First-principles data

monoclinic lithium yttrium tungstate (space group P2/c), conduction-band electrons by HSE06+SOC (remark: The electrons are so heavy that they may hop rather than move in bands, which the calculation assumes) → thermopower at room temperature for a doping level of 1e+18 cm⁻³ -701 μV/K, thermopower at room temperature for a doping level of 1e+19 cm⁻³ -503 μV/K, thermopower at room temperature for a doping level of 1e+20 cm⁻³ -308 μV/K, thermopower at room temperature for a doping level of 1e+21 cm⁻³ -135 μV/K
monoclinic silver zinc gallium selenide (AgZn$_2$GaSe$_4$) (space group Pm), p-type carriers by HSE06+SOC → thermopower at 600 K for a doping level of 1e+18 cm⁻³ 523 μV/K, thermopower at 600 K for a doping level of 1e+19 cm⁻³ 366 μV/K, thermopower at 600 K for a doping level of 1e+20 cm⁻³ 187 μV/K, thermopower at 600 K for a doping level of 1e+21 cm⁻³ 63 μV/K